According to r²SCAN with independent particles and HSE06's gap, at long wavelengths, Y4Zr3O12 [P-1] (gap: HSE06, wavelength: 589, thickness: 500) has a static refractive index in the independent-particle approximation of 1.98 and a long-wavelength birefringence in the independent-particle approximation of 0.044. At the r²SCAN level, a (105)-oriented surface of Tc₄FeAl₅ [Pmmm, No. 47] shows a workfunction of 4.4 eV. At the r²SCAN level, Ta₇Mo₅ [P4/mmm, No. 123] shows a total magnetic moment per atom of 0.0 Bohr magnetons per atom. According to HSE06, AlS (aluminum monosulfide) [P6₃/mmc, No. 194] has a calculated band-gap energy of 2.3 eV. At the r²SCAN+D3 level, Rb₂Te₂ [P-62m, No. 189] shows a cell volume per atom of 47 Å^3/atom. At the HSE06 level, Ca₂Zn₃TeS₄ [I-4m2, No. 119] shows a calculated band-gap energy of 1.6 eV. According to Meep, on r²SCAN+rVV10 with the gap of HSE06, K₂HgSnTe₄ [I-42m, No. 121] has a wire grid polarizer contrast ratio at 365 nm of 18.8 dB and a TM transmittance of the wire-grid polarizer at 365 nm of 69 %. According to r²SCAN+U, Mg₃Mo₂O₇ [Cc, No. 9] has a shear elastic modulus of 74 GPa and a tensile modulus of 195 GPa. According to r²SCAN, Ti6Al2C [Fm-3m] has an enthalpy of formation of -0.5 eV atom⁻¹. According to r²SCAN, the (20-21) surface of SrIn2P2 [P63/mmc] (remark: may be polar) has a surface formation energy of 0.8 J/m^2. According to strained cells' stresses (r²SCAN), Ag₂MgGeSe₄ [I-4, No. 82] has a P-wave modulus (AMSET input) of 71 GPa. At the r²SCAN level, a (011)-oriented surface of gamma-zinc orthophosphate shows an ionization potential of 7.5 eV. According to HSE06, Cd3Se2S [Cc] has a calculated Eg (direct) of 1.65 eV. At the Meep, on r²SCAN+rVV10 with the gap of HSE06 level, spinel tin nitride [Fd-3m, No. 227] (gap: HSE06, wavelength: 193, period: 100, width: 30, height: 100) shows a wire grid polarizer contrast ratio at 193 nm of 21.6 dB and a TM transmittance of the wire-grid polarizer at 193 nm of 32 %. At the r²SCAN level, zinc blende Ge₀.₅Si₀.₅ shows a r2SCAN-BTE κl ∥ a at 300 K of 135.14 W/m·K, a b-axis lattice thermal conductivity at 300 K from the Boltzmann transport equation with r2SCAN of 135.14 W/m·K, a lattice thermal conductivity along [001] at 300 K obtained by solving the BTE with r2SCAN force constants of 135.14 W/m·K, a phonon mean free path at which the normalized cumulative κL reaches 0.5 (BTE with r2SCAN, T = 300 K) of 878.6 nm, a Tr(κL)/3 of the isotopically pure material at 300 K (BTE, r2SCAN functional) of 204.19 W/m·K and a 4-phonon to total scattering rate ratio for heat-carrying modes (phonon BTE, r2SCAN, 300 K) of 12.0 %. According to a learned potential, in random cells that it relaxed and DFT didn't, Ga₂GeS [I-42d, No. 122] (pair: Ge S) has a MLIP ordering energy (MLIP-relaxed cells, no DFT relaxation) of 80 meV per atom. According to r²SCAN, Sc₇Ir₂Te₂ [Imm2, No. 44] has a shear elastic modulus of 35 GPa and a tensile modulus of 93 GPa. According to PBEsol, CaMg4Ir [Pmma] has a density of 4.01 g/cc, a formation energy ΔEcp relative to the most competing phases of 16 meV per atom and a D(EF) of 0.51 per eV per atom. At the r²SCANh, of the electrons alone, at long wavelengths level, LuZnGaO4 [P2/m] shows a n_max − n_min of 0.021 and a refractive index of 1.928. At the r²SCAN+rVV10 level, Sc₃Cu₄Si₄ [Immm, No. 71] shows a total magnetic moment per atom of 0.0 Bohr magnetons per atom. At the HSE06 level, KAlF₄ (potassium tetrafluoroaluminate) [P2₁/m, No. 11] shows a calculated Eg (direct) of 9.42 eV. According to PBEsol, ZnGa₂GeN₄ [Pmn2₁, No. 31] (temperature: 300, grain: 20) has a phonon thermal conductivity κph in the best heat-conducting direction at 300 K (Boltzmann transport, PBEsol functional) of 97.57 W/m·K, a directionally averaged isotopically pure lattice thermal conductivity κ_lat at 300 K from the Boltzmann transport equation with the PBEsol functional of 101.12 W/m·K, a PBEsol-BTE ratio of four-phonon to total scattering for heat-transporting modes at T = 300 K of 3.9 %, a phonon mean free path at 50% cumulative lattice thermal conductivity at 300 K (BTE, PBEsol) of 584.4 nm, a κL along a at 300 K (PBEsol, phonon BTE) of 89.20 W/m·K and a BTE-calculated LTC parallel to the b axis at 300 K using the PBEsol functional of 91.04 W/m·K. According to r²SCAN, harmonic, SrTl₇ [Fm-3m, No. 225] has a lowest Γ-point optical phonon frequency (r2SCAN, negative if imaginary) of -5 cm-1, a highest zone-centre mode frequency from r²SCAN, neglecting LO–TO splitting of 114 cm-1, a lowest r2SCAN vibrational frequency among modes that double the unit cell (negative for an imaginary mode) of -1 cm-1 and a highest frequency in the r²SCAN phonon dispersion of 114 cm-1. According to HSE06, HgCr2O4 [Fd-3m] has a calculated Eg (direct) of 3.09 eV.